Simulation summary

At the PBE0 level, C on O's site next to Sr on Hf's site in monoclinic HfO2 [P21/c] (remark: the host may rearrange around C_O–Sr_Hf(+1)) shows a (+2/+1) double donor level above the valence band of 3.62 eV and a (+1/−1) transition level above the valence band of 3.70 eV.

At the HSE06 level, beryllium at the gallium position adjacent to an interstitial hydrogen atom in monoclinic Ga₂O₃ shows a (+1/0) donor level above the valence band of 0.56 eV and a (+1/0) donor level below the conduction band of 3.63 eV.

At the PBE0 level, silver at the zinc position adjacent to chlorine at the oxygen position in ZnO shows a (+1/0) donor level above the valence band of 1.10 eV.

At the r²SCAN+rVV10 with HSE06 band edges level, tellurium at the antimony position in K₃Au₃Sb₂ [R3̄m, no. 166] shows a (+1/0) donor level above the valence band of 1.38 eV and a (+1/0) donor level below the conduction band of 0.01 eV.